Calculated properties

vacuum-separated ZrO₂ (001) slab containing 6 cation planes and constructed from the tetragonal structure (space group P42/nmc), indexed on a 3.6 × 3.6 × 5.2 Å cell, with 1 HCl taken up on each face per 26 Å² cell by r2SCAN+rVV10 (remark: not checked against measurements; the film left that phase as it relaxed, and what it became depends on the search) → mean d(M–Cl_2c) at the surface 2.63 Å, mean Bader charge q_B of μ_2-Cl at the surface -0.66 e, mean d(M–O_2c) at the surface 1.98 Å, mean Bader charge q_B of μ_2-O at the surface -1.22 e, mean d(M–O_3c) at the surface 2.09 Å, mean Bader charge q_B of μ_3-O at the surface -1.30 e